[scalar-relativistic LDA] isolated neutral Mo–Cs atom pair, pair energy minus the sum of the isolated-atom energies, lowest state found (remark: not checked against measurements): energy relative to the separated atoms at R = 1.4 Å = 53.43 eV, energy relative to the separated atoms at R = 1.5 Å = 35.40 eV, energy relative to the separated atoms at R = 1.6 Å = 23.23 eV, energy relative to the separated atoms at R = 1.8 Å = 9.516 eV, energy relative to the separated atoms at R = 2 Å = 3.566 eV, energy relative to the separated atoms at R = 2.2 Å = 1.256 eV
[r2SCAN+rVV10//rev-vdW-DF2] reaction C2H2* → 2 CH* on Si-terminated C54-TiSi2(111) (remark: not checked against measurements): ΔrE for separately adsorbed species = 0.16 eV
[r2SCAN + harmonic transition-state theory] IrAl (Pm-3m), interstitial O (O(i)) diffusion (remark: not checked against measurements; the real crystal is probably full of vacancies, unlike this ideal one; most of the impurity would be trapped at vacancies, so a measured diffusivity would be lower): log₁₀ D (D in m²/s) at 100 °C = -10.0, log₁₀ D (D in m²/s) at 400 °C = -8.7, log₁₀ D (D in m²/s) at 800 °C = -8.0, activation energy for diffusion from the Arrhenius slope at 400 °C = 0.22 eV, log₁₀[D₀/(m² s⁻¹)] at 400 °C = -7.0
[PBEsol] Sn-doped tetragonal Hf0.5Zr0.5O2 (P42/nmc) with 6.25% of the cation sites substituted, 0% biaxial strain relative to the polar phase's (111) plane, lowest-energy orientation for this phase, one Hf15Zr15Sn2O64 SQS cell (remark: not checked against measurements): min(apc, bpc, cpc) = 5.057 Å, intermediate pseudo-cubic cell parameter = 5.060 Å, long-axis lattice parameter of the pseudocubic cell = 5.200 Å
[HSE06] α-quartz SiO2 (P3221), O self-interstitial (O(i)), charge -1, spin 1/2, about C1 symmetry, nucleus: O with 2 Si at 1.59 to 1.62 Å, 4.45 Å from the atom with the most spin: ¹⁷O hyperfine coupling (Axx + Ayy + Azz)/3 = -8.30 MHz, uniaxial hyperfine constant b of the oxygen-17 nucleus (A∥ = a + 2b) = -2.23 MHz, ¹⁷O quadrupole coupling constant = -5.92 MHz, EFG asymmetry parameter η = 0.04, N↑ − N↓ in the atom's Voronoi cell = 0.012 electrons, s-projected spin magnetization within the atom's PAW sphere = 0.001 electrons
[r2SCAN+rVV10] clean Si(001)-2x1 with its in-plane lattice constant changed by −3.0%, reaction SiHCl3(g) → SiHCl2* + Cl* (dissociative adsorption; the two halves go to the two atoms of one dimer) at whichever two nearby dimer atoms give the lowest path (bare Si and bare Si), cell cross-section 2.22 nm² parallel to the surface: TS distance between the two Si atoms that become bonded = 2.98 Å, d(Cl–Si) at the TS (bond formed) = 2.38 Å, d(Si–Cl) at the TS (bond cleaved) = 2.17 Å, lower bound on ν‡ (imaginary mode, absolute value) = 89 1/cm
[PBE0-D3(BJ)//ωB97X-D3(BJ)] the gas-phase ion-pair formation e⁻ + AlClBr2 → AlClBr⁺ + Br⁻ + e⁻ (remark: not checked against measurements): 0 K thermochemical limit for the reaction = 8.64 eV
[transition-state theory on optB88-vdW//r2SCAN+rVV10] amorphous Si3N4 with surface densities of 4.3 NH2 and 4.3 NH per nm², reaction [C8H17O3P]H* + RuO4 → [C8H17O3P]ORuO2(OH)* at a full inhibitor layer of octylphosphonic acid (bound by OctPO3H2 + NH2* → PC8H18O3* + NH3; 4.3 per nm²), less one molecule per cell,, 1.16 nm² slab cell, gas phase at 10 Pa (remark: not checked against measurements; an unconfirmed saddle; its edge-sharing tetrahedra may be unusually reactive; one patch of a glass that a learned potential made; the reference layer relaxed to a lower form; the slab has a lower form; with estimated vibrations): log10 of the net turnover frequency in s⁻¹ at 150 °C, neglecting competing reactions = -6.1, log10 of the net turnover frequency in s⁻¹ at 250 °C, neglecting competing reactions = -4.8, log10 of the net turnover frequency in s⁻¹ at 350 °C, neglecting competing reactions = -4.1
[HISS + transition-state theory with r2SCAN prefactors] an O vacancy in amorphous In-Zn oxide (In:Zn = 5:1), mean over samples (remark: a learned potential made the glass; not checked against measurements): effective activation energy of defect diffusion, charge state +2, 100 to 400 °C = 1.34 eV
[a collision-limit estimate on CCSD(T)//PBE0-D3(BJ)] gas-phase reaction TaH4 → TaH3 + H (remark: not checked against measurements; spin-orbit coupling is treated only roughly; the program warned about an electronic state): log10 of an upper bound on the high-pressure rate constant in s⁻¹ at 200 °C = -16.8, log10 of an upper bound on the high-pressure rate constant in s⁻¹ at 300 °C = -11.0, log10 of an upper bound on the high-pressure rate constant in s⁻¹ at 400 °C = -6.9
[scalar-relativistic r2SCAN] isolated neutral Na–Si atom pair, lowest state found, positive when the dipole vector (− to +) points toward Si: electric dipole moment μ(r = 0.8 Å) = -1.25 D, electric dipole moment μ(r = 0.9 Å) = -1.37 D, electric dipole moment μ(r = 1 Å) = -1.45 D, electric dipole moment μ(r = 1.1 Å) = -1.53 D, electric dipole moment μ(r = 1.2 Å) = -1.66 D, electric dipole moment μ(r = 1.3 Å) = -1.89 D
[RPBE//rev-vdW-DF2] surface dissociation step CH3NCH2* + * → CH3NCH* + H* on Al/Ni-terminated NiAl(110) (remark: not checked against measurements): ΔrE for separately adsorbed species = -0.05 eV
[B2GP-PLYP-D3(BJ)//ωB97X-D3(BJ)] the gas-phase ion-pair formation e⁻ + CoI(CO)2 → CoI(CO)⁻ + CO⁺ + e⁻ (remark: not checked against measurements): 0 K thermochemical limit for the reaction = 13.60 eV
[rev-vdW-DF2] CH3 substituting for N in freestanding monolayer h-BN (remark: the same atoms are lower as another defect; one charge is never the lowest in HSE06 (negative U); the conduction band edge is a weakly bound state; such values missed their lab check): donor ionization energy (+/0) = 5.46 eV, (0/-) acceptor level below the conduction band = -1.18 eV
[ωB97X-D3(BJ)] gaseous WMe5⁺, singlet, cation of: pentamethyltungsten: vibrational zero-point energy = 4.893 eV
[CCSD(T)//ωB97X-D3(BJ)] dissociative attachment of a free electron to CFBrI2 (gas phase, products CFI2⁻ and Br) (remark: not checked against measurements): 0 K thermochemical limit for the reaction = -0.08 eV
[PBEsol ΔSCF on r2SCAN+rVV10 geometries] bare Cu(111) surface, C atom (bonded to F and 2 C, and to Cu of the surface; one of 2 alike) of intact adsorbed hexafluorobutadiene, areal coverage of 1.14 per square nanometer (remark: its lab check passed, but had no case like this): C 1s XPS peak position on a Fermi-referenced binding-energy scale calibrated with one measured line = 286.29 eV
[transition-state theory on HSE06-D3(BJ)//r2SCAN+rVV10] amorphous HfO2 with 6.7 OH per 100 Å² of surface, reaction O-H* + HfI4 → O-HfI3* + HI at a full inhibitor layer of butanethiol (bound by BuSH + OH* → C4H9S* + H2O; 3.3 per nm²), less one molecule per cell,, 1.19 nm² slab cell, gas phase at 10 Pa (remark: not checked against measurements; an unconfirmed saddle; one patch of a glass that a learned potential made; with estimated vibrations): Arrhenius parameter Ea for the rate constant from the adsorbed state at 250 °C = 0.87 eV, log10 of the forward rate constant from the adsorbed state (s⁻¹) at 250 °C = 4.7, log10 of the backward rate constant (s⁻¹) at 250 °C = 11.2, lg of the reactive collision probability at the surface at 250 °C = 0.0
[harmonic transition-state theory on rev-vdW-DF2] N–O bond cleavage in adsorbed NO on Ru(10-15), leaving N* and O* (remark: this method missed its lab check on barriers): 200 °C forward rate constant, log10(k/s⁻¹) = 12.8, 300 °C forward rate constant, log10(k/s⁻¹) = 12.8, 400 °C forward rate constant, log10(k/s⁻¹) = 12.9, log10 of the site-normalized backward rate constant in s⁻¹ at unit coverages, 300 °C = -5.4
[r2SCAN on r2SCAN+rVV10 geometries] free-standing (110)-cut membrane of rutile-structured TiO2 (P42/mnm) comprising 4 cationic layers, 2×1 cell, with 2 × (O replaced by 2 F) on each face per 38 Å² cell (remark: not checked against measurements): E_surf (mean of both faces, relative to the crystal and free HF and H2O at 0 K) = -0.53 J/m^2, reaction energy relative to the bare film per O replaced by 2 F, consuming HF and releasing H2O (negative if favorable) = -1.350 eV, vacuum-level difference ΔE_vac between the two sides (absolute value) = 0.00 eV
[r²SCAN] ferroelectric orthorhombic (Pca2_1) ZrO2 with 3.12% uncompensated oxygen vacancies (per O site), Zr32O62 supercell, -2% biaxial strain in the (001) film plane, monodomain, long axis in direction 1 and fluorite-referenced polarization in direction 3 (remark: not checked against measurements): substrate-clamped piezoelectric constant d33,f in the out-of-plane direction = -3.14 pm/V
[BEEF-vdW on rev-vdW-DF2 geometries] clean molybdenum (110) surface, ordered monolayer of the alkyne C14H26 (R-C≡CH → RCC* + ½ H2, R = dodecyl), grafting density 4.77 molecules/nm², 1 per simulation cell (remark: not checked against measurements): monolayer formation energy per molecule from the uncoated substrate and the vapor (negative values favorable) = -3.67 eV, surface work function prior to functionalisation = 4.79 eV
[rev-vdW-DF2//PBE0-D3(BJ)] gas-phase reaction SiH3OCH3 → SiHOCH3 + H2 (remark: not checked against measurements): molar enthalpy of reaction at 298 K = 160.9 kJ/mol
[HSE06 on r2SCAN geometries] amorphous-phase In2O3, O atom (bonded to 4 In; 3.52 Å from the defect) at interstitial H (charge +1; as a hydroxyl; nearest metals In at 2.9 Å, In at 2.9 Å, In at 2.9 Å, In at 3.1 Å and In at 3.1 Å) (remark: such values missed their lab check; a learned potential made the glass): C_Q (e²qQ/h) of ¹⁷O = -2.06 MHz
[PBE0-D3(BJ)//ωB97X-D3(BJ)] reaction Pd(PF3)2(g) + e⁻ → Pd(PF3)(g) + PF3⁻(g) (remark: not checked against measurements): 0 K thermochemical limit for the reaction = 1.54 eV
[r2SCAN+rVV10] a free-standing (112) film of 8 cation layers cut from tetragonal (P42/nmc) Hf0.5Zr0.5O2, indexed on a 3.6 × 3.6 × 5.2 Å cell, Hf and Zr in alternate planes, at +1.5% biaxial strain, bare (remark: this method missed its lab check; it may have no barrier to the lower form; only metastable): expansion (+) or contraction (−) of the 1–2 cation layer spacing relative to bulk (numbering starts at the outermost layer, both faces averaged) = -8.6 %, expansion (+) or contraction (−) of the 2–3 cation layer spacing relative to bulk (numbering starts at the outermost layer, both faces averaged) = 2.8 %, expansion (+) or contraction (−) of the 3–4 cation layer spacing relative to bulk (numbering starts at the outermost layer, both faces averaged) = -3.6 %, expansion (+) or contraction (−) of the 4–5 cation layer spacing relative to bulk (numbering starts at the outermost layer, both faces averaged) = 5.4 %
[B2GP-PLYP-D3(BJ)//ωB97X-D3(BJ)] gas-phase dissociative ionization e⁻ + Ir(MeCp)(C2H4)2 → Ir(C2H4)2 + MeCp⁺ + 2 e⁻ (remark: not checked against measurements; a ground state's spin is unsure): 0 K thermochemical limit for the reaction = 11.93 eV
[HSE06 + Boltzmann transport with a constant mean free path] CsCl-type PdAl, r2SCAN-relaxed structure (remark: not checked against measurements): transverse Lorentz-force magnetoresistance Δρ/ρ (mean over three axes, B × MFP = 100 T nm) = 0.65 %, transverse Lorentz-force magnetoresistance Δρ/ρ (mean over three axes, B × MFP = 1000 T nm) = 14 %, orbital LMR at B × MFP = 100 T nm (mean of three axes) = 0.12 %, orbital LMR at B × MFP = 1000 T nm (mean of three axes) = 5.5 %
[LDA on rescaled PBEsol geometries] Al (Fm-3m), A-type step on the (111) surface, no reconstruction, monolayer-high, from the (335) vicinal surface with 9.0 Å wide terraces (remark: the same calculation in r2SCAN+rVV10 missed its lab check; not converged with the slab's thickness or the k-mesh): formation energy per step-edge period = 253 meV, ledge energy per unit length = 89.8 meV/Å
[r²SCAN] amorphous In-Ga oxide (In:Ga = 3:1), In atom (neighbours O at 2.15, 2.16, 2.18, 2.22, 2.22 and 2.27 Å; nearest metal In at 3.25 Å; 2.56 Å from the defect) at interstitial H (charge +1; as a hydroxyl; nearest metals In at 2.5 Å, In at 2.6 Å, In at 2.8 Å, In at 2.9 Å and In at 2.9 Å) (remark: such values missed their lab check, which had only other elements; a learned potential made the glass): C_Q(¹¹⁵In) = 152 MHz, EFG asymmetry parameter η = 0.37
[PBEsol (partly with r2SCAN force constants) + T-matrix and Boltzmann transport] wurtzite GaN (P63mc), interstitial F, charge -1, no free-carrier scattering, 1e20 defects/cm³ (remark: the same calculation in r2SCAN missed its lab check on dopants that give free carriers; the defect's scattering is probably a little low): avg. phonon-defect relaxation rate 1/τ_def (f = 1 THz) = 0.063 ns⁻¹, avg. phonon-defect relaxation rate 1/τ_def (f = 1.5 THz) = 0.31 ns⁻¹, avg. phonon-defect relaxation rate 1/τ_def (f = 2 THz) = 0.97 ns⁻¹, avg. phonon-defect relaxation rate 1/τ_def (f = 3 THz) = 4.7 ns⁻¹, avg. phonon-defect relaxation rate 1/τ_def (f = 4 THz) = 18 ns⁻¹, avg. phonon-defect relaxation rate 1/τ_def (f = 6 THz) = 30 ns⁻¹
[r2SCAN+rVV10] single Cs atom on freestanding 1H-MoS2 monolayer with two adjacent S column vacancies (four S atoms missing), at its final position after adsorption: Bader charge on the Cs atom = 0.88 e, Hirshfeld magnetic moment of Cs = 0.00 Bohr magnetons, total magnetic moment = 1 Bohr magnetons, nearest-neighbor Cs–S distance = 3.65 Å, nearest-neighbor Cs–Mo distance = 4.05 Å